Calculated properties

When ZrHfGeP (space group R3m) is calculated with MS-B86bl, the E_form is -0.94 eV per atom.
When VInSe2 (space group P-6m2) is calculated with HISS, the V/N is 20.8 Å^3/atom.
We ran PBEsol on InGeSb (space group P63mc) (on the lattice of InSnSb) and found that its density of states within about 0.2 eV of the Fermi energy is 0.406 states/eV per atom.
When Ba2GaNbO6 (space group Fm-3m) (+3% biaxial strain in the (111) plane, other dimensions held) is calculated with r2SCAN, the εs is 104.5.